Simulation summary

Within transition-state theory on rev-vdW-DF2//r2SCAN+rVV10 (no better than guessing on published processes), the initial uptake of dichlorobis(cyclopentadienyl)hafnium with no inhibitor on a-Si3N4 (4.3 NH2/nm², 4.3 NH/nm²) vs. a-SiO2 (4.1 OH/nm²) (precursor at 10 Pa) (remark: this method missed its lab check on sticking probabilities; first steps on ideal surfaces, not a film's selectivity; one patch of a glass that a learned potential made; the reference surface relaxed to a lower form; the slab has a lower form; this approach missed its lab check on selectivity; uptake on SiO2 may be too low) is found to have a log10 of the Si3N4/SiO2 uptake rate ratio at 150 °C of -4.2, a log10 of the Si3N4/SiO2 uptake rate ratio at 250 °C of -2.8 and a log10 of the Si3N4/SiO2 uptake rate ratio at 350 °C of -2.1.